ErTa7O19 (P-6c2); r²SCAN (on a learned potential's structures, which DFT didn't relax again where its forces were small, with any size correction from that potential's own relaxations); diffusion barrier of interstitial hydrogen along the most favourable path 0.459 eV
MnFe7(AsO4)8 (Pm); r²SCAN+U (on a learned potential's structures, which DFT didn't relax again where its forces were small, with any size correction from that potential's own relaxations); diffusion barrier of interstitial hydrogen along the most favourable path 0.242 eV
HfTa2C2 (Immm), ion: H, by: interstitial, directions: 1; r²SCAN (on a learned potential's structures, which DFT didn't relax again where its forces were small, with any size correction from that potential's own relaxations); diffusion barrier of interstitial hydrogen along the most favourable path 0.47 eV
Ti3NbC2 (R-3m), ion: H, by: interstitial, directions: 1; r²SCAN (on a learned potential's structures, which DFT didn't relax again where its forces were small, with any size correction from that potential's own relaxations); diffusion barrier of interstitial hydrogen along the most favourable path 0.56 eV
orthorhombic manganese(II) orthovanadate, ion: H, by: interstitial, directions: 1; r²SCAN+U (on a learned potential's structures, which DFT didn't relax again where its forces were small, with any size correction from that potential's own relaxations); diffusion barrier of interstitial hydrogen along the most favourable path 0.46 eV
Ca2Mn3O8 (C2/m); r²SCAN+U (on a learned potential's structures, which DFT didn't relax again where its forces were small, with any size correction from that potential's own relaxations); diffusion barrier of interstitial hydrogen along the most favourable path 0.885 eV
BaGd2O4 (Pnma); r²SCAN (on a learned potential's structures, which DFT didn't relax again where its forces were small, with any size correction from that potential's own relaxations); diffusion barrier of interstitial hydrogen along the most favourable path 0.416 eV
Na2MnSnO4 (P2/m); r²SCAN+U (on a learned potential's structures, which DFT didn't relax again where its forces were small, with any size correction from that potential's own relaxations); diffusion barrier of interstitial hydrogen along the most favourable path 0.347 eV
scandium(III) phosphate (Pnma); r²SCAN+U (on a learned potential's structures, which DFT didn't relax again where its forces were small, with any size correction from that potential's own relaxations); diffusion barrier of interstitial hydrogen along the most favourable path 0.217 eV
BaTb2O4 (Pnma); r²SCAN (on a learned potential's structures, which DFT didn't relax again where its forces were small, with any size correction from that potential's own relaxations); diffusion barrier of interstitial hydrogen along the most favourable path 0.43 eV
K2NiF4-type dicalcium germanate; r²SCAN (on a learned potential's structures, which DFT didn't relax again where its forces were small, with any size correction from that potential's own relaxations); diffusion barrier of interstitial hydrogen along the most favourable path 0.494 eV
aluminum orthotantalate (P2/c), ion: H, by: interstitial, directions: 1; r²SCAN (on a learned potential's structures, which DFT didn't relax again where its forces were small, with any size correction from that potential's own relaxations); diffusion barrier of interstitial hydrogen along the most favourable path 1.222 eV
CaAl2O4 (P21), ion: H, by: interstitial, directions: 1; r²SCAN (on a learned potential's structures, which DFT didn't relax again where its forces were small, with any size correction from that potential's own relaxations); diffusion barrier of interstitial hydrogen along the most favourable path 0.856 eV
zircon-type ScVO4 (I41/amd); r²SCAN (on a learned potential's structures, which DFT didn't relax again where its forces were small, with any size correction from that potential's own relaxations); diffusion barrier of interstitial hydrogen along the most favourable path 0.426 eV
Sc5SbTe5 (C2/m), ion: H, by: interstitial, directions: 1; r²SCAN+rVV10 (on a learned potential's structures, which DFT didn't relax again where its forces were small, with any size correction from that potential's own relaxations); diffusion barrier of interstitial hydrogen along the most favourable path 0.23 eV
zircon-type yttrium vanadate; r²SCAN (on a learned potential's structures, which DFT didn't relax again where its forces were small, with any size correction from that potential's own relaxations); diffusion barrier of interstitial hydrogen along the most favourable path 0.369 eV
Sm2GeB2O8 (Pbcn); r²SCAN (on a learned potential's structures, which DFT didn't relax again where its forces were small, with any size correction from that potential's own relaxations); diffusion barrier of interstitial hydrogen along the most favourable path 1.303 eV
Gd2WO6 (C2/c), ion: H, by: interstitial, directions: 1; r²SCAN (on a learned potential's structures, which DFT didn't relax again where its forces were small, with any size correction from that potential's own relaxations); diffusion barrier of interstitial hydrogen along the most favourable path 0.356 eV